Q: What does PBEsol give for the neutral phosphorus vacancy in glaserite-type LuO$_8$P$_2$Rb$_3$ (42-atom cell)?
A: The M$_{tot}$ per cell is 1 Bohr magnetons and the maximum local spin moment is 0.290 Bohr magnetons.

Task: estimate the HSE06 result for a neutral Zr-on-Pd antisite (site 2 of 3) in Zr3Pd5 (P4/mmm) (32-atom cell, Zr-rich) (remark: doubtful: it includes the strain energy of another functional's geometry).
Answer: E$_f$ 1.4 eV

Q: What does r2SCAN+rVV10 give for neutral antisite sodium on the chromium sublattice in ureyite (CrNaO$_6$Si$_2$) (40-atom cell)?
A: The M$_{tot}$ per cell is 7 Bohr magnetons and the maximum local spin moment is 2.249 Bohr magnetons.

Q: What does SCAN+rVV10 give for lead at the aluminum position in AlNO$_2$Zn$_2$ (#36) (1 in 6)?
A: The M$_{tot}$ per cell is 0.926 Bohr magnetons and the maximum local spin moment is 0.196 Bohr magnetons.